Compound, Case, Theory, Remark, Magnitude of the difference between its faces' vacuum levels [eV]
unsupported (101) slab of rutile TiO2 (space group P42/mnm) containing 6 cation layers, "2×1 slab, coverage of 2 HCl per 50 Å² on each face", LDA on r2SCAN+rVV10 geometries, not checked against measurements; sensitive to the arrangement of H, 0.00
unsupported 8-cation-layer Hf0.5Zr0.5O2 (100) slab cleaved from the tetragonal P42/nmc phase, "indices based on a 3.6 × 3.6 × 5.2 Å unit cell, layered Hf/Zr ordering, 2 adsorbed H2O per face, 37 Å² surface cell", r2SCAN on r2SCAN+rVV10 geometries, not checked against measurements; sensitive to the arrangement of H, 0.00